Calculated properties

With r²SCAN, we obtain for Al₃CuLa₄O₁₂ [Im-3m, cubic] an average volume per atom of 11 A^3/atom.
Calculations on MnCeRbSe₃ [Cmcm, orthorhombic] with r2SCAN+rVV10 yield an average volume per atom of 30 A^3/atom.